Within r2SCAN, substitutional Ti on Al sites at the RuAl(110)/3C-SiC(111) interface (Si-terminated SiC) (1 solute per 1.64 nm², 13:20 surface unit cell match, twist angle 16.1°, SiC strain 0.8% and -1.3%) (remark: not checked against measurements; an idealized interface, with no sites tried inside the SiC; the host has moments that may be an artifact) is found to have a free surface segregation energy, bulk RuAl substitutional site → RuAl fracture surface (negative when surface-bound) of -0.05 eV. Within optB88-vdW//rev-vdW-DF2, the reaction Co(tmeda)Cl2* → Co(CH3N(CH2)CH2CH2N(CH3)CH3)Cl2* + H* on Co/Si-terminated CoSi(100) precovered with 10.2 H per nm² (1.56 nm² cell, tmeda: tetramethylethylenediamine) (remark: the same calculation in rev-vdW-DF2 missed its lab check on clean surfaces' barriers) is found to have a forward barrier E$_{a}$,fwd, referenced to the adsorbed reactant of 1.85 eV and an E$_{a}$,app (from the gas-phase reactant) of 0.49 eV. an H interstitial near the interface of pseudomorphic Al$_{0.5}$Ga$_{0.5}$N with GaN(0001) (6.3 Å into the Al0.5Ga0.5N from interface 1, the Ga face, (0001), of GaN against Al0.5Ga0.5N, bonded to 1 Ga + 1 N at charge +1, bonded to 2 Al + 1 Ga at charge -1, Fermi level at the VBM of GaN, against H2 molecules) was studied in r2SCAN (remark: one site in one model; not checked against measurements), where its defect formation energy in charge state +1 equals -0.10 eV. Within DD-r2SCAN, Mg on Si's site next to a vacancy of Si in 4H-SiC (P63mc) (on the quasi-cubic site of Si and the quasi-cubic site of Si, net spin 1 μB at charge -1 and 2 μB at charge -2, in a metastable form at charge -2) (remark: the same atoms are lower as another defect; may be a broken-symmetry spin state; the spin is unsure; the pair isn't bound at some charges; one vibration describes it poorly; such values missed their lab check) is found to have a Huang–Rhys factor in charge state -1, starting from the geometry of charge state -2 of 7.2, an effective mode energy in charge state -1, one-dimensional -1/-2 configuration coordinate of 64 meV, a Huang–Rhys factor in charge state -2, starting from the geometry of charge state -1 of 15, an effective mode energy in charge state -2, one-dimensional -1/-2 configuration coordinate of 43 meV, a PL FWHM (0 K, electron capture, initial charge -1) of 0.27 eV and a PL FWHM (0 K, hole capture, initial charge -2) of 0.26 eV. An F atom (in ClF2; bonded to Cl; F-Cl 1.65 Å) of reacted ClF3 (split into ClF2 (on O) and F (on Hf)) on HfO$_{2}$(001) (monoclinic, fluorinated, bridging F: 7.6 nm⁻²) (adsorbate coverage of 0.95 per nm²) was studied in r2SCAN ΔSCF on r2SCAN+rVV10 geometries (remark: not checked against measurements; one of several forms of this termination; the surface is metastable, as it has a lower form; other products may be lower), where its initial-state contribution to the F 1s core-level shift relative to F bonded to Cl in gaseous ClF$_{3}$, a mean over 3 such atoms equals 1.16 eV. the reactant complex of the gas-phase protolysis AlF3 + HBr → AlBrF2 + HF (singlet) was studied in ωB97X-D3(BJ), where its H-F bond distance (bond that forms during the reaction) equals 2.67 angstrom and its Mayer bond order of the H–F bond formed in the reaction equals 0.00. An O atom (neighbours Ga at 1.85 Å (which has 4 O), Ga at 1.87 Å (4 O), Ga at 1.97 Å (5 O)) (the lower in initial-state shift of 2 such) in Ga-Zn-O in the amorphous phase (Ga:Zn at. ratio 2:1) (defect-free, melt-quenched sample 3) was studied in HSE06 ΔSCF on r2SCAN geometries (remark: not checked against measurements; a learned potential made the glass), where its oxygen 1s core-level binding energy minus its mean value in the film without defects equals 0.29 eV. Within PBEsol, Sr$_{4}$Hf$_{3}$O$_{10}$ (Ruddlesden-Popper) (film orientation: (001), biaxial strain: -2%, SG: P21/c, axes: ideal RP cell, a ≤ b, T: 0 K, single domain, constant strain) (remark: not checked against measurements; the Ruddlesden-Popper cell can't hold tilts that may lower it) is found to have a min. principal dielectric constant (static) of 19.3, a second-largest eigenvalue of the total (electronic + ionic) dielectric tensor of 26.3 and an ε$_{static}$ (largest eigenvalue) of 36.9. gaseous IrH(hfac)Cl(CO)2 (hfac: hexafluoroacetylacetonate) was studied in ωB97X-D3(BJ), where its μ$_{tot}$ equals 3.96 D. Within r2SCAN+rVV10//rev-vdW-DF2, CH3NCH adsorbed on Pt(111) (remark: the same calculation in rev-vdW-DF2 missed its lab check) is found to have a formation energy E$_{f}$ with respect to gaseous CH$_{4}$, NH$_{3}$ and H$_{2}$ of 1.77 eV. Within optB88-vdW on rev-vdW-DF2 geometries, an ordered monolayer of the thiol C10H5F17S (R-SH → RS* + H*, R = 1H,1H,2H,2H-perfluorodecyl, H* on a surface anion) on clean (001) surface of monoclinic ZrO$_{2}$ (1.86 × 10¹⁴ molecules/cm², 1 per cell) (remark: not checked against measurements; the surface may rebuild to a lower form) is found to have a per-molecule reaction energy ΔE$_{r}$ (from the uncoated surface and gaseous reactant, ΔE$_{r}$ < 0 favorable) of -2.72 eV. HF* → F* + H* on tetragonal MoSi$_{2}$(112), Si termination, F precoverage 16.9 nm⁻² (slab area 1.24 × 10⁻¹⁴ cm² per cell) was studied in harmonic transition-state theory on RPBE//rev-vdW-DF2 (remark: the layer has a lower arrangement that the search missed; the barrier may be too high, as the path starts above the reactants' lowest state; the surface itself rearranges; the layer rearranges into a higher form than its reference, and a lower one may exist; may include a further rebuilding of the surface), where its log₁₀ of the reaction probability per gas-surface collision at 300 °C, without blocking by the layer equals -15.2. A C atom (bonded to H, 2 C and Sc; one of 10 alike) of intact adsorbed ScCp3 on bare Cu(111) slab (adsorbate coverage of 1.14 per nm²) was studied in r2SCAN ΔSCF on r2SCAN+rVV10 geometries (remark: its lab check passed, but had no case like this; partly dissociated, with a bond stretched by over 18%; a charge-transfer final state, so the main line may lie higher), where its C 1s binding energy (referenced to the Fermi level, calibrated to one measured line) equals 284.84 eV. Within HISS + transition-state theory with r2SCAN prefactors, hydrogen interstitial (H_i) in amorphous Ga-Zn oxide with Ga:Zn = 1:1 (simulation cell of 162 atoms, sample ID 7) (remark: a learned potential made the glass; the activation energy is too high, to judge by measurements) is found to have a log₁₀ D$_{eff}$ (cm² s⁻¹) at 100 °C, accounting for trapping in charge state -1, with the Fermi level at the conduction-band minimum of -23.0, a log₁₀ D$_{eff}$ (cm² s⁻¹) at 200 °C, accounting for trapping in charge state -1, with the Fermi level at the conduction-band minimum of -18.4, a log₁₀ D$_{eff}$ (cm² s⁻¹) at 300 °C, accounting for trapping in charge state -1, with the Fermi level at the conduction-band minimum of -15.4 and a log₁₀ D$_{eff}$ (cm² s⁻¹) at 400 °C, accounting for trapping in charge state -1, with the Fermi level at the conduction-band minimum of -13.3. Within r2SCAN, antipolar orthorhombic (Pbca) HfO2 with La on 6.25% of the cation sites and compensating vacancies on 1.56% of the O sites (clamped to the polar phase's (001) plane at +2% biaxial strain, in its own lowest orientation, one quasi-random Hf30La2O63 cell) (remark: not checked against measurements) is found to have a smallest of the three pseudocubic lattice parameters of 4.968 angstrom, a middle pseudocubic lattice parameter of 5.158 angstrom and a largest pseudocubic lattice parameter of 5.387 angstrom. A Ga atom (bonded to 5 O; 3.09 Å from the defect) at interstitial H (charge -1; as a hydroxyl; nearest metals Ga at 2.3 Å, Ga at 2.5 Å, Ga at 2.6 Å, Ga at 2.7 Å and Ga at 2.9 Å) in In-Ga-O in the amorphous phase (In:Ga at. ratio 1:5) was studied in r2SCAN (remark: such values missed their lab check; a learned potential made the glass; metals trap two of the electrons, and in HSE06 such forms are almost never as stable as charge +1; includes a lasting rearrangement of the glass), where its nuclear quadrupole coupling constant C_Q of ⁷¹Ga equals -18.6 MHz and its EFG tensor asymmetry equals 0.77. a near-interface O vacancy complexed with 2 H atoms at Al$_{2}$O$_{3}$/GaN(0001) (2.7 Å deep in a-Al$_{2}$O$_{3}$ on Ga-face GaN (0001), interface 1) was studied in r2SCAN (remark: one site in one model; the passivant doesn't stay bonded at the defect; includes a wider rearrangement of the stack; the same calculation in HSE06 missed its lab check), where its (+4/+2) charge transition level above the VBM of GaN equals 0.72 eV. A Cl atom (in Cl3W; bonded to W, and to W of the surface; one of 2 alike) of the adsorbed product of the step WCl4* → WCl3* + Cl* (earlier: WCl5 dissociates at its bond to Cl) on bare W(110) slab (adsorbate coverage of 0.88 per nm²) was studied in RPBE ΔSCF on r2SCAN+rVV10 geometries (remark: its lab check passed, but had no case like this; the product may have lower forms), where its Cl 2p3/2 binding energy (referenced to the Fermi level, calibrated to one measured line) equals 198.68 eV. The $\mathrm{Hg_{Al}}$ defect in corundum (Al$_{2}$O$_{3}$) (charge 0, spin 1/2, about C1 symmetry, nucleus: O with 3 Al at 1.80 to 1.92 Å and 1 Hg at 2.09 Å, 2.83 Å from the atom with the most spin) was studied in PBEsol on HSE06 geometries, where its ¹⁷O isotropic hyperfine coupling constant equals -2.01 MHz, its axial component of the ¹⁷O hyperfine tensor, (A∥ − A$_{iso}$)/2 equals -6.96 MHz, its ¹⁷O C$_{Q}$ equals 2.40 MHz and its N↑ − N↓ in the atom's Voronoi cell equals 0.039 electrons. A Ga atom (with a share of the trapped electrons; neighbours O at 1.88, 1.89 and 1.95 Å; nearest metal Zn at 2.46 Å; 1.91 Å from the defect) at an O vacancy (charge 0; the missing O was bonded to 1 Ga and 3 Zn; nearest metals Zn at 1.2 Å, Ga at 1.9 Å, Zn at 2.3 Å, Zn at 2.6 Å and Zn at 3.6 Å) in amorphous In-Ga-Zn oxide (In:Ga:Zn = 2:1:2) was studied in LAK ΔSCF on r2SCAN geometries (remark: not checked against measurements; a learned potential made the glass), where its gallium 2p core-level binding energy minus its mean value in the film without defects equals -0.78 eV. H_i at the As core of the vacancy-type Frank partial in GaAs (F$\bar{4}$3m) (partial with b = 1/3⟨111⟩ bounding a (111) stacking fault, ξ ∥ ⟨110⟩, lowest-energy core of those found, 1 defect per 16.0 Å of line length) was studied in r2SCAN, where its d$_{NN}$(H) at the dislocation core, q = +1 equals 1.52 angstrom, its Löwdin atomic charge of H at the dislocation core (defect charge state +1) equals 0.02 e, its core-centre distance of the minimum-energy site, charge +1 equals 1.3 angstrom and its percentage excess in Voronoi volume, in the pristine core, at its preferred site in charge state +1 equals 4.7 %. Within HISS, the $\mathrm{Cr_{Ti}}$ defect in rutile (TiO$_{2}$) (N↑ − N↓ equivalent to 0 μB at q = +2 and 1 μB at q = +1) (remark: depends on the cell's size; the host itself traps this carrier about as well; this method missed its lab check) is found to have a (+1/+2) charge transition level above the VBM of 0.40 eV and a (+1/+2) charge transition level below the CBM of 3.76 eV. Within r2SCAN, a Zn atom (bonded to 4 O; 3.07 Å from the defect) at an O vacancy holding one H (charge +1; as H on metal; the missing O was bonded to 5 Zn; nearest metals Zn at 1.9 Å, Zn at 2.3 Å, Zn at 2.3 Å, Zn at 2.4 Å and Zn at 2.7 Å) in Ga-Zn-O in the amorphous phase (Ga:Zn at. ratio 1:5) (remark: such values missed their lab check; a learned potential made the glass) is found to have a ⁶⁷Zn quadrupolar coupling constant C_Q of 19.2 MHz and an EFG tensor asymmetry of 0.23. the aqueous cleavage of the Si-O bond of Si(GeH3)3-OH (a cluster model of SiGe) by H3PO4 (3 further explicit waters, etchant at 1 mol/L, direct path with no adduct) was studied in ωB97M-V/SMD//B3LYP-D4 (remark: this method missed its lab check; the change with temperature is unreliable), where its Gibbs free energy of activation ΔG‡ at 80 °C for the greatest climb from the reactants or any previously reached minimum equals 79.6 kJ mol⁻¹, its log10 of the pseudo-first-order Eyring rate constant per bond in s⁻¹ at 80 °C and 1 mol/L etchant equals 1.1, its Gibbs free energy of activation ΔG‡ at 160 °C for the greatest climb from the reactants or any previously reached minimum equals 96.6 kJ mol⁻¹ and its log10 of the pseudo-first-order Eyring rate constant per bond in s⁻¹ at 160 °C and 1 mol/L etchant equals 1.3.